DFT results

We ran PBEsol on SrY2Se4 (Fd-3m) (remark: without LO-TO splitting) and found that its highest phonon wavenumber at q = 0 (without LO–TO splitting) is 215 cm-1.

When Sc2SnP (Cmcm) is calculated with HSE06, the minimum optical phonon frequency ω_min at the Γ point (imaginary modes negative) is 68.00 cm-1.

When NbCoSi (F-43m) ([111] axis strained by +4.5%, remaining dimensions unchanged) is calculated with PBEsol (remark: without LO-TO splitting), the highest phonon wavenumber at q = 0 (without LO–TO splitting) is 322 cm-1.

When Cs2KRbCa4Sb4 (I4mm) is calculated with LDA, the mean clamped-ion dielectric constant is 6.481 and the directionally averaged long-wavelength refractive index is 2.546.

We ran r2SCAN on Ba3In2As4 (C2/c) and found that its volume is 33 A^3/atom.

When LaYHgZn (F-43m) is calculated with AM05, the volume is 25 A^3/atom.

When HfZrTiTeS5 (P1) is calculated with r²SCAN+D3(BJ), the density ρ is 4.787 g cm⁻³, the mean NN distance is 2.501 Å, the a is 6.140 Å, the lattice parameter b is 6.275 Å, the c-axis lattice parameter is 6.280 Å and the average bond length from S to its 3 closest atoms is 2.511 Å.

When 6H-carborundum (+3% (11-20) biaxial strain, out-of-plane dimension fixed) is calculated with r2SCAN, the mean NN distance is 1.911 Å, the minimum first-shell distance around Si is 1.910 Å and the longest center-to-vertex distance in the Si coordination polyhedron is 1.947 Å.

When LaHf2Hg3In6 (C2/m) is calculated with r2SCAN, the density ρ is 10.70 g cm⁻³, the mean NN distance is 3.056 Å, the a is 11.08 Å, the lattice parameter b is 6.438 Å, the c-axis lattice parameter is 7.772 Å and the interaxial angle β in the conventional cell is 91.44 degrees.

We ran r2SCAN on AlGaTe5 (I-4) and found that its conduction-band effective mass is 0.43 m_e.

We ran r2SCAN on Mn2InGa (P4/mmm) (on the lattice of Ti2InGa) and found that its mean NN distance is 2.794 Å and its average of the 12 shortest interatomic distances from the Mn site is 2.899 Å.

We ran r2SCAN on MgHfPd2 (Fm-3m) and found that its bulk modulus B is 142 GPa.

When Ir3P3I5Cl (P31m) is calculated with r²SCAN+D3(BJ), the volume is 25 A^3/atom.

When NaLiBaSnO4 (I-4) is calculated with RPA@r²SCAN, the ΔH_f is -2.2 eV atom⁻¹.

We ran PBEsol on WMoSiGe3 (Cm) (-0.5% uniaxial strain along [100]) (remark: without LO-TO splitting) and found that its highest phonon wavenumber at q = 0 (without LO–TO splitting) is 352 cm-1.

We ran PBEsol on silver(II) sulphate (P-1) ((010) plane strained biaxially by -1.5%) and found that its calculated VBM–CBM gap is 0.0 eV.

When Ti3Mo3PtAl (R3) is calculated with rev-vdW-DF2, the electronic DOS in a window of about ±0.2 eV centered on the Fermi energy is 0.971 states/eV per atom.

When Co2SbAsSe2 (P21) is calculated with PBEsol, the θ_D from the mean sound velocity is 438.4 K.

When Nb2VAl3 (C2/m) is calculated with r2SCAN, the ΔH_f is -0.3 eV atom⁻¹.

We ran r2SCAN on Eu4O4SeS (C2/m) and found that its volume is 18 A^3/atom.

We ran HSE06 on Ca2Zn3S5 (R3m) and found that its calculated VBM–CBM gap is 3.1 eV.

We ran PBEsol on Sc2ZnAl (Fm-3m) and found that its electronic DOS in a window of about ±0.2 eV centered on the Fermi energy is 0.628 states/eV per atom, its ⟨v_F⟩ is 3.380 10⁵ m/s, its Drude plasma energy ħω_p averaged over directions is 3.361 eV and its mean ρ_0 × λ over crystal directions is 16.59 10⁻¹⁶ Ω m².

When TiNb2 (I4/mmm) is calculated with HSE06, the electronic DOS in a window of about ±0.2 eV centered on the Fermi energy is 1.437 states/eV per atom and the ⟨v_F⟩ is 3.704 10⁵ m/s.

When sodium tetrahydroaluminate (Cmcm) (cell parameters taken from NaGaH4) is calculated with HSE06, the calculated minimum direct band gap is 6.195 eV.

When CrB-type YGe (-3.6% uniaxial strain parallel to [100]) is calculated with AM05, the minimum optical phonon frequency ω_min at the Γ point (imaginary modes negative) is 110.5 cm-1.

When Pd3Si2 (R-3m) ((0001) plane strained biaxially by -2.4%) is calculated with TM, the calculated VBM–CBM gap is 0.0 eV.

When ordered Sc0.25In0.5Al0.25N (R-3m) ((0001) plane strained biaxially by +1.2%) is calculated with vdW-DF-cx, the E_strained − E_unstrained is 4.493 meV per atom and the average in-plane stress (σ_xx + σ_yy)/2 (tensile > 0) is 5.107 GPa.

We ran PBEsol on TiRh4Zn2Ga (P4/mmm) and found that its volume is 13 A^3/atom.

When LiLu2RuO6 (P21/c) ([010] axis strained by -2.4%, remaining dimensions unchanged) is calculated with PBEsol, the max. atomic spin moment m_s is 1.606 μB, the E_strained − E_unstrained is 5.362 meV per atom and the uniaxial stress σ (positive in tension) is -6.757 GPa.

We ran PET-OMAD-S (machine-learned potential) on CdInSbSe (R3m) and found that its minimum optical phonon frequency ω_min at the Γ point (imaginary modes negative) is 37.64 cm-1, its mean phonon thermal conductivity κ_ph at a temperature of 300 K is 5.876 W/mK, its κ_lat ⊥ c at 300 K is 5.721 W/mK, its lattice thermal conductivity κ_L along c at 300 K is 6.185 W/mK and its directionally averaged lattice thermal conductivity at 300 K without isotope scattering is 5.927 W/mK.

When BaPb2V6O18 (C2) is calculated with HSE06, the volume is 15 A^3/atom.

When CdZn2Se2Te (Cmc21) is calculated with LDA, the conduction-band effective mass is 0.07 m_e.